Simulation summary

Calculations on HfS₆TaV in R3̄, rhombohedral (R3̄-ordered, unlike-pair fraction 0%) with SevenNet-0 (machine-learned potential) (remark: doubtful: it includes the strain energy of another functional's geometry) yield a relative energy E_rel (reference: R3 ordering) of 14.18 meV/atom.